Relaxed structures from a DFT study of Ge on Sn's site in free-standing monolayer SnS (puckered)

They can include metastable forms and reference structures, such as a clean host or a free molecule. Learned potentials proposed many of the starting structures, and made any amorphous part.

A slab (GeS50Sn49, charge +1, net moment 1 μB), relaxed in HSE06:
100
Lattice="19.8228 0 0 0 22.1929 0 0 0 19" pbc="T T F"
Sn 0.004 22.134 7.946
Sn 3.96 22.133 7.943
Sn 7.987 4.44 8.015
Sn 15.802 4.44 8.015
Sn 4.054 4.543 7.955
Sn 19.736 4.544 7.956
Sn 7.928 0.013 8.081
Sn 15.862 0.013 8.084
S 1.985 2.727 8.147
Sn 11.895 4.414 8.059
Sn 11.895 8.85 8.107
Sn 3.969 8.884 8.055
Sn 7.939 8.854 8.087
Sn 15.85 8.853 8.087
Sn 19.819 8.883 8.055
Sn 3.974 13.27 8.091
Sn 7.946 13.277 8.122
Sn 11.894 13.268 8.142
Sn 15.842 13.276 8.122
Sn 19.814 13.269 8.091
Sn 3.974 17.664 8.067
Sn 7.929 17.729 8.127
Sn 15.858 17.728 8.127
Sn 19.813 17.663 8.068
Sn 11.895 22.169 8.087
Sn 11.894 17.768 8.15
S 5.955 2.737 8.347
S 17.835 2.737 8.346
S 1.983 7.141 8.412
S 5.935 7.101 8.431
S 17.855 7.099 8.432
S 1.981 20.431 8.386
S 9.922 2.673 8.451
S 13.867 2.672 8.451
S 9.908 7.106 8.474
S 13.882 7.106 8.475
S 1.983 11.534 8.473
S 5.966 11.543 8.491
S 9.923 11.523 8.517
S 13.866 11.523 8.518
S 17.823 11.543 8.492
S 1.982 15.949 8.473
S 5.962 15.962 8.5
S 9.912 16.028 8.542
S 13.875 16.027 8.541
S 17.825 15.961 8.5
S 5.905 20.482 8.486
S 9.885 20.455 8.499
S 13.904 20.455 8.5
S 17.883 20.482 8.492
Ge 1.986 2.055 10.29
S 0.172 0.667 10.474
S 3.796 0.663 10.473
S 0.035 4.849 10.494
S 3.932 4.85 10.494
S 7.866 0.546 10.59
S 11.894 0.465 10.609
S 15.923 0.547 10.592
S 7.904 4.867 10.556
S 11.894 4.894 10.588
S 15.885 4.866 10.556
S -0.001 9.309 10.588
S 3.967 9.309 10.587
S 7.917 9.29 10.617
S 11.894 9.28 10.644
S 15.872 9.289 10.618
S 0 13.739 10.619
S 3.966 13.739 10.618
S 7.941 13.755 10.649
S 15.847 13.755 10.649
S 0.015 18.189 10.587
S 3.948 18.193 10.585
S 11.893 13.767 10.665
S 7.889 18.258 10.651
S 11.894 18.284 10.671
S 15.896 18.253 10.652
Sn 5.947 2.392 10.885
Sn 17.844 2.394 10.884
Sn 1.984 6.61 10.926
Sn 5.917 6.607 10.949
Sn 17.872 6.606 10.95
Sn 1.981 19.921 10.932
Sn 9.908 2.214 10.985
Sn 13.88 2.215 10.985
Sn 9.908 6.617 10.993
Sn 13.881 6.616 10.994
Sn 1.983 11.046 10.997
Sn 5.943 11.042 11.013
Sn 9.905 11.019 11.037
Sn 13.884 11.018 11.037
Sn 17.846 11.04 11.014
Sn 1.983 15.471 11.006
Sn 5.944 15.475 11.026
Sn 17.843 15.472 11.026
Sn 5.915 19.939 11.004
Sn 17.87 19.932 11.008
Sn 9.899 20.008 11.027
Sn 13.889 20.006 11.028
Sn 9.911 15.495 11.057
Sn 13.876 15.494 11.057

A slab (GeS50Sn49, charge +2), relaxed in HSE06:
100
Lattice="19.8228 0 0 0 22.1929 0 0 0 19" pbc="T T F"
Sn 4.057 22.075 7.898
Sn 19.729 22.081 7.902
Sn 8.041 4.485 8.024
Sn 15.744 4.486 8.022
Sn 4.16 4.725 8.027
Sn 19.629 4.725 8.026
Sn 7.963 0.061 8.136
Sn 15.823 0.061 8.134
S 1.983 2.779 8.103
Sn 11.893 4.45 8.076
Sn -0.001 8.934 8.079
Sn 3.965 8.934 8.08
Sn 7.951 8.883 8.105
Sn 11.894 8.872 8.139
Sn 15.837 8.882 8.104
Sn 3.974 13.259 8.108
Sn 7.951 13.275 8.141
Sn 15.836 13.274 8.14
Sn 19.813 13.259 8.108
Sn 3.976 17.621 8.074
Sn 19.81 17.621 8.074
Sn 11.893 22.176 8.115
Sn 11.894 13.256 8.16
Sn 7.936 17.712 8.155
Sn 15.85 17.713 8.154
Sn 11.893 17.766 8.18
S 5.976 2.831 8.372
S 17.811 2.832 8.367
S 1.98 20.489 8.376
S 9.945 2.7 8.492
S 13.84 2.7 8.491
S 5.925 7.1 8.463
S 9.9 7.129 8.519
S 13.887 7.128 8.518
S 17.863 7.1 8.462
S 1.982 7.199 8.452
S 1.982 11.511 8.506
S 5.971 11.548 8.526
S 9.922 11.504 8.547
S 13.865 11.504 8.547
S 17.816 11.548 8.526
S 1.981 15.928 8.505
S 5.962 15.939 8.528
S 17.824 15.939 8.526
S 5.947 20.476 8.542
S 9.873 20.476 8.545
S 13.913 20.476 8.544
S 17.84 20.479 8.542
S 9.922 16.023 8.583
S 13.865 16.024 8.582
Ge 1.986 1.624 9.881
S 0.153 0.718 10.522
S 3.819 0.716 10.519
S 11.893 0.46 10.643
S 7.882 0.635 10.638
S 15.906 0.637 10.636
S 0.024 4.93 10.555
S 3.939 4.93 10.556
S 7.898 4.883 10.585
S 11.893 4.948 10.615
S 15.89 4.881 10.583
S 3.98 9.318 10.622
S 7.91 9.296 10.639
S 15.877 9.296 10.637
S 19.807 9.318 10.621
S 0.002 13.718 10.642
S 3.962 13.718 10.642
S 0.02 18.181 10.595
S 3.942 18.181 10.594
S 11.894 9.272 10.688
S 7.947 13.748 10.675
S 11.894 13.74 10.689
S 15.84 13.748 10.674
S 7.891 18.235 10.689
S 15.896 18.237 10.687
S 11.894 18.303 10.706
Sn 6.095 2.612 10.916
Sn 17.692 2.613 10.911
Sn 1.981 19.896 10.936
Sn 9.951 2.242 11.036
Sn 13.834 2.242 11.036
Sn 1.982 6.697 10.978
Sn 5.918 6.681 11.007
Sn 9.924 6.667 11.044
Sn 13.863 6.666 11.043
Sn 17.868 6.681 11.005
Sn 1.982 11.055 11.04
Sn 1.982 15.444 11.048
Sn 9.902 11.025 11.076
Sn 13.886 11.025 11.076
Sn 5.949 11.061 11.057
Sn 17.838 11.061 11.057
Sn 5.944 15.452 11.061
Sn 9.919 15.478 11.102
Sn 13.868 15.478 11.102
Sn 17.843 15.452 11.06
Sn 5.92 19.89 11.063
Sn 17.866 19.893 11.062
Sn 9.898 20.01 11.076
Sn 13.888 20.01 11.075

A slab (GeS50Sn49), relaxed in HSE06:
100
Lattice="19.8228 0 0 0 22.1929 0 0 0 19" pbc="T T F"
Sn 0.016 22.165 7.998
Sn 3.949 22.164 7.997
Sn 7.919 0.008 8.069
Sn 11.893 -0.001 8.074
Sn 15.868 0.008 8.069
Sn 0.006 4.442 8.06
Sn 3.958 4.442 8.06
Sn 7.929 4.433 8.064
Sn 11.894 4.425 8.075
Sn 15.858 4.433 8.064
Sn 0.002 8.875 8.083
Sn 3.962 8.875 8.083
Sn 7.931 8.871 8.083
Sn 11.893 8.865 8.091
Sn 15.856 8.871 8.084
Sn 3.968 13.308 8.085
Sn 7.935 13.312 8.095
Sn 11.893 13.311 8.1
Sn 15.851 13.312 8.095
Sn 19.819 13.308 8.086
Sn 3.968 17.727 8.06
Sn 19.818 17.727 8.06
Sn 7.929 17.755 8.087
Sn 11.893 17.771 8.098
Sn 15.858 17.755 8.087
S 1.982 2.678 8.414
S 5.934 2.704 8.423
S 17.853 2.704 8.424
S 1.982 20.42 8.404
S 5.93 20.463 8.446
S 17.857 20.463 8.446
S 9.908 2.692 8.452
S 13.879 2.692 8.452
S 1.982 7.144 8.471
S 5.946 7.138 8.457
S 9.909 7.129 8.469
S 13.878 7.13 8.469
S 17.841 7.138 8.457
S 1.982 11.576 8.471
S 5.955 11.577 8.475
S 9.919 11.574 8.483
S 13.868 11.574 8.483
S 17.832 11.577 8.475
S 1.982 15.999 8.454
S 5.957 16.004 8.467
S 9.912 16.034 8.485
S 13.875 16.034 8.485
S 17.83 16.004 8.468
S 9.901 20.464 8.461
S 13.885 20.463 8.46
S 0.11 0.534 10.502
S 3.855 0.534 10.501
S 7.891 0.496 10.585
S 11.893 0.481 10.593
S 15.896 0.495 10.584
S 0 4.903 10.581
S 3.964 4.904 10.581
S 7.917 4.897 10.588
S 11.893 4.904 10.597
S 15.869 4.897 10.588
S 7.93 9.348 10.606
S 11.893 9.338 10.614
S 15.857 9.348 10.606
S 3.967 9.354 10.605
S 19.82 9.354 10.605
S -0.002 13.794 10.605
S 3.966 13.794 10.605
S 7.935 13.798 10.616
S 11.894 13.807 10.62
S 15.851 13.799 10.616
S 0.004 18.229 10.575
S 3.96 18.228 10.575
S 7.912 18.261 10.606
S 11.893 18.27 10.615
S 15.875 18.261 10.606
Ge 1.983 2.126 10.724
Sn 5.877 2.239 10.944
Sn 17.911 2.238 10.945
Sn 1.982 19.976 10.938
Sn 9.892 2.211 10.974
Sn 13.896 2.211 10.974
Sn 1.982 6.622 10.988
Sn 5.934 6.637 10.974
Sn 9.904 6.632 10.985
Sn 13.882 6.633 10.985
Sn 17.852 6.637 10.974
Sn 1.982 11.086 10.991
Sn 5.948 11.084 10.994
Sn 9.912 11.075 11
Sn 13.875 11.075 11
Sn 17.839 11.084 10.994
Sn 1.982 15.531 10.98
Sn 5.947 15.53 10.99
Sn 9.911 15.536 11.003
Sn 13.875 15.537 11.003
Sn 17.84 15.53 10.99
Sn 5.927 19.976 10.965
Sn 9.903 20.002 10.985
Sn 13.884 20.002 10.985
Sn 17.86 19.977 10.965

A slab (GeS50Sn49, charge +1, net moment 1 μB), relaxed in r2SCAN+rVV10:
100
Lattice="19.7938 0 0 0 21.7673 0 0 0 19" pbc="T T F"
Sn 7.908 0.009 8.027
Sn 11.876 -0.001 8.032
Sn 15.844 0.009 8.029
Sn 0 4.379 7.984
Sn 3.959 4.378 7.983
Sn 7.92 4.362 8
Sn 11.876 4.358 8.016
Sn 15.833 4.364 8.001
Sn 3.962 13.061 8.043
Sn 19.79 13.062 8.043
Sn 0.015 21.741 7.959
Sn 3.943 21.741 7.958
Sn 0.002 8.729 8.066
Sn 3.957 8.729 8.065
Sn 7.92 8.726 8.069
Sn 11.876 8.72 8.078
Sn 15.832 8.726 8.068
Sn 7.924 13.066 8.055
Sn 11.877 13.066 8.06
Sn 15.829 13.066 8.055
Sn 3.962 17.413 8.055
Sn 7.918 17.441 8.082
Sn 15.834 17.441 8.083
Sn 19.789 17.412 8.054
Sn 11.876 17.459 8.095
S 1.98 2.624 8.375
S 5.927 2.634 8.4
S 9.894 2.622 8.434
S 13.859 2.623 8.435
S 17.825 2.635 8.4
S 1.979 20.008 8.444
S 1.979 7 8.485
S 5.938 6.995 8.475
S 9.895 6.986 8.488
S 13.857 6.986 8.488
S 17.814 6.995 8.475
S 1.979 11.331 8.49
S 5.946 11.332 8.494
S 9.904 11.33 8.503
S 13.848 11.329 8.502
S 17.806 11.332 8.493
S 1.979 15.685 8.478
S 5.948 15.691 8.491
S 9.897 15.721 8.507
S 13.856 15.721 8.507
S 17.804 15.691 8.491
S 9.887 20.046 8.499
S 13.866 20.047 8.5
S 5.916 20.053 8.483
S 17.836 20.054 8.485
S 0.115 0.533 10.473
S 3.844 0.532 10.473
S 0.001 4.78 10.525
S 3.957 4.78 10.524
S 7.905 4.777 10.541
S 15.847 4.778 10.543
S 7.878 0.483 10.55
S 11.876 0.47 10.559
S 15.874 0.485 10.552
S 11.876 4.784 10.555
S 11.876 9.144 10.612
S -0.002 9.159 10.599
S 3.96 9.159 10.598
S 7.918 9.154 10.602
S 15.834 9.154 10.602
S 3.96 13.512 10.577
S 7.924 13.517 10.59
S 11.877 13.527 10.595
S 15.828 13.516 10.59
S 19.792 13.512 10.578
S 0.004 17.86 10.583
S 3.954 17.86 10.583
S 7.898 17.895 10.615
S 11.876 17.9 10.625
S 15.854 17.895 10.615
Ge 1.98 2.117 10.693
Sn 5.866 2.228 10.933
Sn 17.886 2.23 10.933
Sn 9.875 2.196 10.968
Sn 13.876 2.198 10.969
Sn 1.979 6.486 11.012
Sn 5.923 6.508 11.002
Sn 9.889 6.508 11.016
Sn 13.862 6.509 11.015
Sn 17.829 6.509 11.003
Sn 1.979 10.891 11.025
Sn 5.938 10.888 11.028
Sn 9.896 10.881 11.035
Sn 13.856 10.881 11.035
Sn 17.814 10.889 11.028
Sn 1.979 15.241 11.013
Sn 5.938 15.241 11.023
Sn 9.897 15.249 11.035
Sn 13.856 15.249 11.035
Sn 17.814 15.241 11.023
Sn 1.979 19.603 10.996
Sn 5.921 19.611 11.02
Sn 9.889 19.635 11.041
Sn 13.863 19.635 11.042
Sn 17.832 19.61 11.021

A slab (GeS50Sn49, charge +1, net moment 1 μB), relaxed in rev-vdW-DF2:
100
Lattice="20.2639 0 0 0 21.2164 0 0 0 19" pbc="T T F"
Sn 0.006 0.038 7.965
Sn 4.045 0.037 7.963
Sn 8.102 0.07 8.025
Sn 12.159 0.064 8.031
Sn 16.214 0.07 8.028
Sn -0.002 4.326 8.002
Sn 4.056 4.326 8.001
Sn 8.102 4.313 8.012
Sn 12.158 4.311 8.023
Sn 16.214 4.312 8.012
Sn 0.005 8.564 8.083
Sn 4.048 8.565 8.083
Sn 8.105 8.561 8.08
Sn 12.158 8.557 8.094
Sn 16.212 8.56 8.081
Sn 4.056 12.795 8.078
Sn 8.108 12.8 8.091
Sn 12.158 12.795 8.09
Sn 16.207 12.799 8.091
Sn 20.26 12.795 8.078
Sn 4.054 17.03 8.071
Sn 8.11 17.049 8.094
Sn 16.205 17.047 8.093
Sn 20.26 17.029 8.071
Sn 12.157 17.066 8.108
S 2.028 2.5 8.312
S 6.067 2.507 8.347
S 18.25 2.507 8.346
S 10.128 2.503 8.375
S 14.189 2.503 8.375
S 2.026 6.764 8.432
S 6.079 6.762 8.418
S 10.13 6.752 8.424
S 14.187 6.752 8.425
S 18.238 6.76 8.419
S 2.026 10.99 8.445
S 6.086 10.991 8.447
S 18.229 10.991 8.448
S 2.025 15.227 8.434
S 6.088 15.231 8.444
S 18.226 15.23 8.444
S 2.024 19.449 8.381
S 6.059 19.489 8.413
S 10.126 19.482 8.429
S 14.19 19.482 8.431
S 18.257 19.489 8.418
S 10.141 10.99 8.453
S 14.175 10.99 8.453
S 10.128 15.258 8.463
S 14.186 15.258 8.462
S 0.112 0.456 10.532
S 3.943 0.452 10.531
S 8.077 0.403 10.598
S 12.158 0.397 10.606
S 16.239 0.404 10.6
S -0.001 4.602 10.585
S 4.055 4.603 10.585
S 8.092 4.604 10.595
S 12.158 4.611 10.604
S 16.225 4.603 10.596
S 0 17.354 10.64
S 4.049 17.358 10.638
Ge 2.03 2.106 10.671
S -0.002 8.866 10.656
S 4.054 8.867 10.655
S 8.108 8.864 10.654
S 12.158 8.853 10.668
S 16.208 8.863 10.655
S -0.001 13.115 10.651
S 4.053 13.115 10.651
S 8.111 13.119 10.665
S 12.157 13.131 10.666
S 16.204 13.118 10.665
S 8.083 17.392 10.666
S 12.158 17.389 10.678
S 16.23 17.387 10.667
Sn 6.015 2.217 10.917
Sn 10.112 2.197 10.945
Sn 14.203 2.198 10.946
Sn 18.303 2.219 10.917
Sn 2.027 6.374 11.004
Sn 6.059 6.406 10.99
Sn 10.124 6.409 10.996
Sn 14.193 6.408 10.996
Sn 18.257 6.405 10.991
Sn 2.026 10.668 11.024
Sn 6.076 10.667 11.025
Sn 10.129 10.66 11.029
Sn 14.187 10.659 11.03
Sn 18.24 10.665 11.026
Sn 2.026 14.919 11.015
Sn 6.078 14.918 11.022
Sn 10.133 14.921 11.037
Sn 14.182 14.92 11.037
Sn 18.237 14.916 11.023
Sn 2.024 19.176 10.972
Sn 6.067 19.177 10.989
Sn 10.127 19.2 11.012
Sn 14.189 19.199 11.013
Sn 18.245 19.169 10.993
